{"compound": "O vacancy with added H near the interface of SiO2 on 4H-SiC(11-20)", "system": "0.6 angstroms inside the SiO2 (amorphous) from interface 1", "method": "HISS", "remark": "one site in one model; one charge is only metastable; the passivant doesn't stay bonded at the defect; the same calculation in HSE06 missed its lab check", "(+3/+2) charge transition level above the VBM of 4H-SiC [eV]": -0.24, "(+3/+1) charge transition level above the VBM of 4H-SiC [eV]": -0.44, "(+2/+1) charge transition level above the VBM of 4H-SiC [eV]": -0.63}